DFT results

Task: estimate the r²SCAN result for KPtAs (space group P63/m).
Answer: D_calc 6.72 g/cm³, signed distance to the hull of all other phases (positive above) -54 meV atom⁻¹, atomization energy per atom 3.72 eV per atom and total DOS at the Fermi energy 0.56 per eV per atom

Task: estimate the r2SCAN+U result for Mn3VO6 (space group R3).
Answer: D_calc 4.97 g/cm³